orthorhombic LiZn₂Be₂AlS₆ (Pna2₁, #33) | r2SCAN | E_form: -1.20 eV/atom
monoclinic Bi₈Se (P2₁/m, #11) | r2SCAN+rVV10 | net magnetic moment μ: 0.00 μB/atom
cubic Ca₂₆GeS₂₇ (100) surface (Fm3̄m, #225), alternative slab cut | r2SCAN | surface energy σ: 0.50 J m⁻²
Pr6Dy9H4O15F11 (Cm) | r2SCAN | bulk modulus B0: 137 GPa
2H-niobium ditelluride | r2SCAN+rVV10 | D_calc: 7.02 g cm⁻³ | formation energy with respect to competing phases: -48 meV/atom | cohesive energy per atom: 4.47 eV/atom | DOS at the Fermi level: 0.47 per eV per atom [expt.: NbTe2 (hexagonal): density = 7.6 g/cm³ (298 K)]
rhombohedral Be₆BCl₃F₁₂ (R3m, #160) | r2SCAN | stabilisation energy of the self-trapped hole relative to the delocalised hole: 0.58 eV | energy of the self-trapped hole level above the valence band maximum: 1.68 eV
rhombohedral Ge₂(SO₃)(SeO₃)₃ (R3̄, #148) | HSE06 | calculated minimum direct energy gap: 4.67 eV | calculated Eg (with SOC): 4.67 eV
Ga2WN4 (R-3) | r2SCAN+rVV10 | calculated minimum direct energy gap: 2.63 eV
monoclinic lutetium pyrogermanate (C2/m, #12) | a search for hops corrected in HSE06 (with a learned potential, which alone relaxed some or all structures) | lowest barrier to long-range interstitial Cu migration with the HSE06 hybrid functional: 0.57 eV
orthorhombic RhPd₄Ga₂Ge (Pbam, #55) | r2SCAN+rVV10 | volume: 14.3 Å^3/atom
δ-gallium oxide | r2SCAN | D_calc: 6.27 g cm⁻³ | formation energy with respect to competing phases: 34 meV/atom | cohesive energy per atom: 4.89 eV/atom [expt.: Ga2O3 (C2/m): cohesive energy = 4.94 eV per atom (heats of formation); Ga2O3 (α, R-3c): density = 6.4 g/cm³]
rhombohedral Na₃CuSe₂ (R3̄c, #167) | r2SCAN | net magnetic moment μ: 0.00 μB/atom
triclinic CsTeOF₅ (P1, #1) | r2SCAN | D_calc: 4.22 g cm⁻³ | formation energy with respect to competing phases: -5 meV/atom | cohesive energy per atom: 3.55 eV/atom
orthorhombic Sr₁₀As₂Se₇ (010) surface (Pnnm, #58) | r2SCAN | surface energy σ: 0.54 J m⁻²
orthorhombic Be₂Ga₅P₅Se₂ (Imm2, #44) | a calculation of effective masses (r2SCAN on HSE06's structure, without spin-orbit coupling) | mean hole effective mass mh*: 0.35 m₀ | mh* along the lightest direction: 0.15 m₀ | highest hole effective mass in any crystal direction: 20.14 m₀ | DOS effective mass md* for holes: 0.72 m₀ | splitting between the top two valence bands at the VBM: 0.38 eV | smallest energy separation to the next band among states near the valence band maximum: 0.08 eV
Bi11PtTa3MoO28 (P1), (100) surface | r2SCAN | surface energy σ: 0.63 J m⁻²